Simulation summary

When Mn$_{6}$InSb in P$\bar{6}$m2 is calculated with r²SCAN, the highest magnetic moment on any atom is 3.96 Bohr magnetons, the magnetic polarization J is 0.68 T, the unsigned degree of spin polarisation at E$_{F}$ is 12 % and the energy change from FM to the most stable non-FM ordering is -37 meV per magnetic atom.

When the Cs$_{3}$As$_{7}$(311) surface in F$\bar{4}$3m is calculated with r²SCAN (remark: perhaps lowered by a distortion), the E$_{surf}$ is 0.08 J m⁻².

We ran r²SCAN on CaAg$_{2}$WS$_{4}$ in P$\bar{1}$ and found that its density ρ is 5.64 g/cm^3, its energy above the convex hull of competing phases is 67 meV atom⁻¹ and its cohesive energy per atom is 4.39 eV atom⁻¹.

When RhVS$_{3}$ in Pnma is calculated with r²SCAN+rVV10, the highest magnetic moment on any atom is 1.63 Bohr magnetons, the magnetic polarization J is 0.00 T and the energy change from FM to the most stable non-FM ordering is -7 meV per magnetic atom.

We ran r²SCAN+U+rVV10 on Co3O2(TeO3) in P-1 and found that its density ρ is 6.06 g/cm^3 and its energy above the convex hull of competing phases is 69 meV atom⁻¹.

When La6O8(O2) in P-1 is calculated with r²SCAN, the density ρ is 6.29 g/cm^3, the energy above the convex hull of competing phases is 28 meV atom⁻¹ and the cohesive energy per atom is 6.70 eV atom⁻¹.

We ran PBEsol on YHfRuO6 in P-31c and found that its formation enthalpy is -2.53 eV atom⁻¹.

We ran r²SCAN on Sr$_{2}$VO$_{4}$F in C2/c and found that its formation enthalpy is -3.32 eV atom⁻¹.